First-principles data

AgNiP (P4/nmm) by r²SCAN => crystal density 7.633 g cm⁻³, average nearest-neighbor distance ⟨d_NN⟩ 2.356 Å, lattice constant a 3.800 Å, lattice parameter c 5.953 Å, Ag-site bond length averaged over the 9 nearest neighbours 2.831 Å
NbTaC2 (R-3m, no. 166) by r²SCAN => crystal density 11.06 g cm⁻³, average nearest-neighbor distance ⟨d_NN⟩ 2.230 Å, lattice constant a 3.161 Å, lattice parameter c 15.51 Å, Nb-site bond length averaged over the 6 nearest neighbours 2.250 Å
Rb2AuBr (Fm-3m, no. 225) by GGA-PBEsol => crystal density 5.509 g cm⁻³, average nearest-neighbor distance ⟨d_NN⟩ 3.526 Å, lattice constant a 8.143 Å, Rb-site bond length averaged over the 8 nearest neighbours 3.526 Å
Mg6La4LiAg (Fmm2) by r²SCAN => crystal density 4.127 g cm⁻³, average nearest-neighbor distance ⟨d_NN⟩ 3.137 Å, lattice constant a 6.719 Å, lattice parameter b 10.63 Å, lattice parameter c 18.39 Å, Li-site bond length averaged over the 11 nearest neighbours 3.344 Å
V3IrRh2 (C2/m, no. 12) by r²SCAN => crystal density 11.31 g cm⁻³, average nearest-neighbor distance ⟨d_NN⟩ 2.626 Å, lattice constant a 8.206 Å, lattice parameter b 3.861 Å, lattice parameter c 5.288 Å, cell angle beta (conventional cell) 105.0 deg
Al2B3N4Sb (Imm2) by r²SCAN => crystal density 4.084 g cm⁻³, average nearest-neighbor distance ⟨d_NN⟩ 1.760 Å, lattice constant a 2.808 Å, lattice parameter b 2.858 Å, lattice parameter c 26.77 Å, Sb-site bond length averaged over the 4 nearest neighbours 2.587 Å
BaSrMoWO8 (I-4m2, no. 119) by r²SCAN => crystal density 4.853 g cm⁻³, average nearest-neighbor distance ⟨d_NN⟩ 1.914 Å, lattice constant a 7.857 Å, lattice parameter c 7.015 Å, mean Mo–neighbor distance (4 nearest neighbors) 1.766 Å, mean W–neighbor distance (4 nearest neighbors) 1.782 Å
IrRhZnGa (F-43m, no. 216), -1.5% (110) biaxial strain by r²SCAN => crystal density 13.49 g cm⁻³, average nearest-neighbor distance ⟨d_NN⟩ 2.556 Å, shortest Ga nearest-neighbour distance 2.555 Å, maximum first-shell bond length around gallium 2.608 Å, lattice strain Δd/d_0 of the (110) planes 1.238 %
Rb2Pb2STe2 (C2/m) by r²SCAN => crystal density 4.966 g cm⁻³, average nearest-neighbor distance ⟨d_NN⟩ 3.026 Å, lattice constant a 16.33 Å, lattice parameter b 4.951 Å, lattice parameter c 8.426 Å, cell angle beta (conventional cell) 121.0 deg
Ga2Al2PAs3 (Amm2, no. 38) by r²SCAN => crystal density 4.200 g cm⁻³, average nearest-neighbor distance ⟨d_NN⟩ 2.415 Å, lattice constant a 3.976 Å, lattice parameter b 7.952 Å, lattice parameter c 11.23 Å, As-site bond length averaged over the 4 nearest neighbours 2.446 Å
In5N2P2As (R3m, no. 160) by r²SCAN => crystal density 5.610 g cm⁻³, average nearest-neighbor distance ⟨d_NN⟩ 2.349 Å, lattice constant a 3.937 Å, lattice parameter c 48.90 Å, mean radius of the first coordination shell around the indium site 2.420 Å
Sn4SSe2Te (P4mm, no. 99) by GGA-PBEsol => crystal density 6.044 g cm⁻³, average nearest-neighbor distance ⟨d_NN⟩ 2.848 Å, lattice constant a 4.245 Å, lattice parameter c 12.08 Å, mean radius of the first coordination shell around the tin site 2.994 Å
AuPt2 (C2/m) by GGA-PBEsol => crystal density 20.64 g cm⁻³, average nearest-neighbor distance ⟨d_NN⟩ 2.746 Å, lattice constant a 10.68 Å, lattice parameter b 2.759 Å, lattice parameter c 6.709 Å, cell angle beta (conventional cell) 107.1 deg
Mg6Ga3Si2Ge (C2, no. 5) by GGA-PBEsol => crystal density 3.481 g cm⁻³, average nearest-neighbor distance ⟨d_NN⟩ 2.593 Å, lattice constant a 8.846 Å, lattice parameter b 9.612 Å, lattice parameter c 5.654 Å, cell angle beta (conventional cell) 106.2 deg
AlBNSb (Pmm2, no. 25) by r²SCAN => crystal density 4.971 g cm⁻³, average nearest-neighbor distance ⟨d_NN⟩ 1.892 Å, lattice constant a 2.769 Å, lattice parameter b 3.780 Å, lattice parameter c 5.540 Å, Sb-site bond length averaged over the 2 nearest neighbours 2.424 Å
In3BNP3 (Cm, no. 8) by r²SCAN => crystal density 4.914 g cm⁻³, average nearest-neighbor distance ⟨d_NN⟩ 2.095 Å, lattice constant a 12.46 Å, lattice parameter b 3.801 Å, lattice parameter c 6.653 Å, cell angle beta (conventional cell) 97.73 deg
Mg3AgGa2Al3 (P-62m, no. 189) by r²SCAN => crystal density 4.053 g cm⁻³, average nearest-neighbor distance ⟨d_NN⟩ 2.673 Å, lattice constant a 6.780 Å, Ag-site bond length averaged over the 9 nearest neighbours 2.709 Å
ScHfSnN (P-6m2, no. 187) by r²SCAN => crystal density 8.866 g cm⁻³, average nearest-neighbor distance ⟨d_NN⟩ 2.439 Å, lattice constant a 3.266 Å, lattice parameter c 14.45 Å, Hf-site bond length averaged over the 3 nearest neighbours 2.274 Å
LuInSe2 (R3m, no. 160) by HSE => crystal density 6.656 g cm⁻³, average nearest-neighbor distance ⟨d_NN⟩ 2.935 Å, lattice constant a 4.051 Å, lattice parameter c 23.58 Å, Lu-site bond length averaged over the 6 nearest neighbours 2.825 Å
KNa2RbAg2Bi2 (Pm, no. 6) by r²SCAN => crystal density 5.041 g cm⁻³, average nearest-neighbor distance ⟨d_NN⟩ 3.152 Å, lattice constant a 6.482 Å, lattice parameter b 6.183 Å, lattice parameter c 6.771 Å, cell angle beta (conventional cell) 102.5 deg
IrRu (Pmmn, no. 59) by r²SCAN => crystal density 17.57 g cm⁻³, average nearest-neighbor distance ⟨d_NN⟩ 2.668 Å, lattice constant a 2.694 Å, lattice parameter b 3.813 Å, lattice parameter c 5.394 Å, Ru-site bond length averaged over the 12 nearest neighbours 2.691 Å
BaSi2 (P4332, no. 212), -1.2% (001) biaxial strain by r²SCAN => crystal density 4.257 g cm⁻³, average nearest-neighbor distance ⟨d_NN⟩ 2.743 Å, shortest Si nearest-neighbour distance 2.434 Å, maximum first-shell bond length around silicon 2.443 Å, lattice strain Δd/d_0 of the (001) planes 1.011 % [experimental value: unstrained BaSi2 (orthorhombic BaSi2 type, Pnma): density = 3.54 g/cm³]
Ba2Ag2SO3 (Fmmm) by r²SCAN => crystal density 6.123 g cm⁻³, average nearest-neighbor distance ⟨d_NN⟩ 2.376 Å, lattice constant a 7.743 Å, lattice parameter b 8.874 Å, lattice parameter c 9.007 Å, mean O–neighbor distance (2 nearest neighbors) 2.199 Å
NaSnH (Ama2) by GGA-PBEsol => crystal density 3.753 g cm⁻³, average nearest-neighbor distance ⟨d_NN⟩ 2.036 Å, lattice constant a 4.527 Å, lattice parameter b 11.56 Å, lattice parameter c 4.825 Å, Na-site bond length averaged over the 2 nearest neighbours 2.433 Å